Cd2InSbO6 [R3], +1.5% uniaxial strain along [0001] by r²SCAN => mean electron mass 0.19 electron masses
cubic rubidium tantalate by rev-vdW-DF2 => mean electron mass 0.39 electron masses
C7BrF4N [Pna21, no. 33] by HSE06+D3 => mean electron mass 3.25 electron masses
CsYbO2 [R-3m, no. 166] by SCAN+rVV10 => mean electron mass 0.44 electron masses
GaCuS2 [R-3m, no. 166] by r²SCAN => mean electron mass 0.31 electron masses [measured: GaCuS2 (I-42d): electron mass = 0.13 m_e (phase-shift-difference)]
Pb6Mg4Se4TeS5 [Pm] by PBEsol (remark: doubtful) => mean electron mass 0.26 electron masses
LiCa2AgCl6 [R3, no. 146], 1.5 GPa by PBEsol => mean electron mass 0.48 electron masses
NaBaHgSb [F-43m] by r²SCAN => mean electron mass 0.21 electron masses
NaPbRhH6 [F-43m, no. 216] by SCAN => mean electron mass 0.48 electron masses
GeBi2Te4 [R-3m, no. 166] by LDA => mean electron mass 0.12 electron masses
K2SiS3 [C2/m] by TPSS => mean electron mass 0.88 electron masses
PdSiS2Te [C2/m, no. 12] by r2SCAN+rVV10 => mean electron mass 0.41 electron masses
scheelite-type zirconium orthogermanate, -1.5% (001) biaxial strain, out-of-plane dimension fixed by r²SCAN => mean electron mass 1.05 electron masses
CdZn3O4 [Cm, no. 8] by PBEsol (remark: doubtful: the gap is so narrow that the bands may be inverted) => mean electron mass 0.07 electron masses
sulfur(IV) oxide [Aea2, no. 41], 0.5 GPa by HSE06+D3 => mean electron mass 2.48 electron masses
Ag3AuHg2O8 [P-1, no. 2] by TASK => mean electron mass 2.63 electron masses
In3Ga3Al4P6As4 [Cm] by r²SCAN => mean electron mass 0.14 electron masses
WMoS3Te, ultrathin sheet, under an in-plane biaxial strain of +1.6% by PBEsol => mean electron mass 0.43 electron masses
C5H12N2S [P21/c, no. 14], 1 GPa by LDA => mean electron mass 3.10 electron masses
elemental nitrogen [C2/m, no. 12] by PBEsol+D3(BJ) => mean electron mass 2.31 electron masses
zinc tin trioxide [R-3c, no. 167] by r²SCAN => mean electron mass 0.21 electron masses
ScB2N3 [P63/m] by vdW-DF3-opt2 => mean electron mass 0.42 electron masses
Ag2Bi2ZrO4Se2 [I4/mmm, no. 139] by BEEF-vdW => mean electron mass 0.24 electron masses
ScCuSe2 [R-3m] by GLLB-SC (remark: doubtful) => mean electron mass 0.75 electron masses